First-principles data

Crystal; Case; Theory; Remark; Result
bare WC(0001), W termination; MoF6 adsorbed, at a gas pressure of 10 Pa, in a 0.88 nm² simulation cell; transition-state theory on rev-vdW-DF2//r2SCAN+rVV10; not checked against measurements; log10 of the equilibrium fractional coverage of the molecular (non-dissociated) precursor state at 250 °C, ignoring its reactions 0.0
amorphous Si3N4 with 4.3 NH2 and 4.3 NH per nm²; "H2O adsorbed on a full inhibitor layer of butanoic acid (bound by nPrCOOH + NH2* → C4H7O2* + NH3; 4.3 per nm²), 1.16 nm² cell, gas at 10 Pa"; transition-state theory on ωB97M-V//r2SCAN+rVV10; "r2SCAN+rVV10 missed its lab check on layers' densities and losses; one patch of a glass that a learned potential made; the slab has a lower form"; log10 of the equilibrium fractional coverage of the molecular (non-dissociated) precursor state at 250 °C, ignoring its reactions -6.2
clean Ru(0001); "TiBr4 adsorbed on a full inhibitor layer of butanethiol (bound by BuSH → C4H9S* + ½ H2; 5.7 per nm²), less one molecule per cell,, at a gas pressure of 10 Pa, in a 1.57 nm² simulation cell"; transition-state theory on optB88-vdW//r2SCAN+rVV10; "not checked against measurements; it binds more strongly between the inhibitors; the adsorbed precursor is ionized, so this holds only at about one per cell; with estimated vibrations"; log10 of the equilibrium fractional coverage of the molecular (non-dissociated) precursor state at 400 °C, ignoring its reactions -5.6
clean Cu(111); "HfCl4 adsorbed on a full inhibitor layer of octylphosphonic acid (bound by OctPO3H2 → PC8H18O3* + ½ H2; 5.4 per nm²), less one molecule per cell,, at a gas pressure of 10 Pa, in a 1.48 nm² simulation cell"; transition-state theory on optB88-vdW//r2SCAN+rVV10; "not checked against measurements; the reference layer relaxed to a lower form; with estimated vibrations"; log10 of the equilibrium fractional coverage of the molecular (non-dissociated) precursor state at 250 °C, ignoring its reactions -9.0
a-HfO2 with a surface OH coverage of 6.7 per nm²; "diethylzinc adsorbed on a full inhibitor layer of aniline (bound by aniline + OH* → C6H6N* + H2O; 4.2 per nm²), less one molecule per cell,, at a gas pressure of 10 Pa, in a 1.19 nm² simulation cell"; transition-state theory on optB88-vdW//r2SCAN+rVV10; "not checked against measurements; one patch of a glass that a learned potential made; with estimated vibrations"; log10 of the equilibrium fractional coverage of the molecular (non-dissociated) precursor state at 250 °C, ignoring its reactions -5.9
a-SiO2 with a surface OH coverage of 4.1 per nm²; "bis(ethylcyclopentadienyl)ruthenium adsorbed on a full inhibitor layer of (tert-butyl)(dimethylamino)dimethylsilane (bound by SiMe2(tBu)(NMe2) + H* → SiC6H15* + C2H7N; 2.1 per nm²), less one molecule per cell,, at a gas pressure of 10 Pa, in a 1.45 nm² simulation cell"; transition-state theory on optB88-vdW//r2SCAN+rVV10; "not checked against measurements; one patch of a glass that a learned potential made; the slab has a lower form; with estimated vibrations"; log10 of the equilibrium fractional coverage of the molecular (non-dissociated) precursor state at 250 °C, ignoring its reactions -3.2
bare W(110); "tris(dimethylamino)silane adsorbed on a full inhibitor layer of aniline (bound by aniline → C6H6N* + ½ H2; 2.7 per nm²), 1.48 nm² cell, gas at 10 Pa"; transition-state theory on optB88-vdW//r2SCAN+rVV10; "not checked against measurements; with estimated vibrations"; log10 of the equilibrium fractional coverage of the molecular (non-dissociated) precursor state at 250 °C, ignoring its reactions -5.6
bare Rh(111); "tricarbonyl(trimethylenemethane)ruthenium adsorbed on a full inhibitor layer of (dimethylamino)trimethylsilane (bound by SiMe3(NMe2) → SiC5H14N* + ½ H2; 2.0 per nm²), less one molecule per cell,, 0.99 nm² cell, gas at 10 Pa"; transition-state theory on r2SCAN+rVV10; "not checked against measurements; crowded by its periodic images; r2SCAN+rVV10's magnetism here may be an artefact; the inhibitors move aside, over an unknown barrier; with estimated vibrations"; log10 of the equilibrium fractional coverage of the molecular (non-dissociated) precursor state at 250 °C, ignoring its reactions 0.0